Calculated properties

With scalar-relativistic r²SCAN, we obtain for the Be + Cd system (two neutral atoms in free space) (lowest-lying electronic state obtained) a relative energy E_rel of the second-lowest vs. the lowest electronic configuration found at 1.3 Å of 0.66 eV, a relative energy E_rel of the second-lowest vs. the lowest electronic configuration found at 1.4 Å of 0.58 eV, a relative energy E_rel of the second-lowest vs. the lowest electronic configuration found at 1.5 Å of 0.47 eV, a relative energy E_rel of the second-lowest vs. the lowest electronic configuration found at 1.6 Å of 0.34 eV, a relative energy E_rel of the second-lowest vs. the lowest electronic configuration found at 1.8 Å of 0.03 eV and a relative energy E_rel of the second-lowest vs. the lowest electronic configuration found at 2 Å of 0.31 eV.
With rev-vdW-DF2 on r²SCAN+rVV10 geometries, we obtain for the reaction Si-O + H2O → Si-OH + H-O of one molecule with one Si-O bond in vitreous SiO2 (scission of a representative 1.62 Å bond, with 4 O around the attacked silicon and 2 Si subtending 128° at the leaving oxygen) (remark: not checked against measurements; a learned potential made the glass) a ΔE(free molecule + empty glass → pre-reaction complex) of -0.26 eV.
With RPBE//rev-vdW-DF2, we obtain for SiH4(ads) on F-precovered Mo(110) with an F areal density of 10.7 × 10^14 cm⁻² (1.12 nm² surface supercell) (remark: the same calculation in rev-vdW-DF2 missed its lab check on clean surfaces; the layer rearranges into a higher form than its reference, and a lower one may exist; an adsorbed state may be short-lived; it may split as it lands; the layer has a lower arrangement that the search missed) an Ead (negative = bound) of -0.56 eV and an adsorption energy penalty vs. the clean surface (positive = weaker binding) of 1.27 eV.
Calculations on the gas-phase reaction TaEtCl4 → TaCl4 + Et with a collision-limit estimate on ωB97M(2)//PBE0-D3(BJ) (remark: not checked against measurements) yield a log10 of an upper bound on the high-pressure rate constant in s⁻¹ at 200 °C of -4.6, a log10 of an upper bound on the high-pressure rate constant in s⁻¹ at 300 °C of -0.4 and a log10 of an upper bound on the high-pressure rate constant in s⁻¹ at 400 °C of 2.6.